Simulation summary

crystal; symmetry; system; method; average DOS within approximately ±0.4 eV of the Fermi level [states/eV per atom]
Ag5 Cu1 Sn2; Pm; Li on the Ag site (site 1 of 5), on 1 of 20 sublattice sites; GGA-PBEsol; 0.268